Formula  Space group  Case  Theory  Remark  Result
diamond cubic Si  Fd-3m  B on Si's site next to In on Si's site, net spin 0 μB at charge 0 and 1 μB at charge -1  HSE06 + one-dimensional multiphonon theory  the spin is unsure; from an extrapolated curve; near or past the s-wave limit, so it only shows fast capture; such values missed their lab check badly, and real capture can be far faster  hole capture cross section by direct multiphonon emission at room temperature for the defect in charge state -1 9.7e-14 cm²; hole capture cross section by direct multiphonon emission at 150 K for the defect in charge state -1 7.8e-14 cm²; hole capture cross section by direct multiphonon emission at 450 K for the defect in charge state -1 1.1e-13 cm²; hole capture coefficient Cp at room temperature by direct multiphonon capture, initial charge state -1 1.5e-06 cm³/s; activation energy of the hole capture cross section near 300 K for charge state -1 0.01 eV
gallium mononitride  -  Sc-vacancy pair (Sc_Ga–V_Ga), spin-polarized, total moment 2 μB at charge state -1 and 1 μB at charge state -2  DD-r²SCAN + one-dimensional multiphonon theory with HSE06 coupling  from an extrapolated curve; such values missed their lab check badly, and real capture can be far faster  electron capture cross section by direct multiphonon emission at room temperature for the defect in charge state -1 1.4e-21 cm²